First-principles data

Compound  Symmetry  System  Functional  Remark  Result
monoclinic CSi2O6  No. 5  -  LAK  -  average electron effective mass 0.50 m_e
W2CrS6O3  Cmmm  -  hybrid DFT (HSE06)  -  net magnetic moment μ 0.24 μ_B/atom
LuNbO4  P-4m2  -  revTPSS  doubtful  average electron effective mass 0.60 m_e
trigonal ordered Mg0.5Cd0.5Te  No. 156  -  vdW-DF  -  atomic volume 36.5 A^3/atom
rhombohedral MoSTe  No. 160  biaxially strained by +3% in the (0001) plane, cell otherwise fixed  PBE+D3(BJ)  without LO-TO splitting  highest-frequency Γ mode without LO–TO splitting 395 cm^-1
hexagonal close-packed Lu  -  -  MACE-MPA-0 (machine-learned potential)  -  lowest q = 0 optical phonon frequency ν_opt (minus sign if imaginary) 52.61 cm^-1
Fe3CoPtNi  P4mm  -  DFT-PBEsol  -  net magnetic moment μ 1.79 μ_B/atom
orthorhombic ordered LaCl1.5I1.5  No. 38  uniaxial strain ε = +1.5% along [100]  PBE+D3(BJ)  -  strain energy Es 0.908 meV/atom; axial stress under uniaxial loading (tensile positive) 0.593 GPa